DFT results

Crystal, System, Functional, Result
one CO molecule on free-standing graphene with a single-ring six-atom vacancy cluster edged by 6 C-H groups (one H per rim carbon), at the penetration transition state, r2SCAN+rVV10, maximum guest harmonic frequency in the rigid-sheet approximation 2105 1/cm; 2nd highest harmonic vibrational frequency of the guest (sheet fixed) 283 1/cm; fixed-sheet ν̃_harm of the 3rd highest guest mode 252 1/cm; ν_harm of the permeant's 4th highest vibration with the membrane immobilised 181 1/cm; ν_harm of the permeant's 5th highest vibration with the membrane immobilised 175 1/cm; frozen-sheet imaginary wave number ν̃‡ along the reaction coordinate 124 1/cm
one CH4 molecule on free-standing monolayer h-BN with a four-atom hole (one N and its three neighbours) whose 6 rim atoms are replaced by O, at the transition state for passing through, r2SCAN+rVV10, ν_harm of the permeant's 7th highest vibration with the membrane immobilised 1383 1/cm; ν_harm of the permeant's 8th highest vibration with the membrane immobilised 1335 1/cm; ν_harm of the permeant's 9th highest vibration with the membrane immobilised 1329 1/cm; ν_harm of the permeant's 10th highest vibration with the membrane immobilised 508 1/cm; ν_harm of the permeant's 11th highest vibration with the membrane immobilised 462 1/cm; ν_harm of the permeant's 12th highest vibration with the membrane immobilised 408 1/cm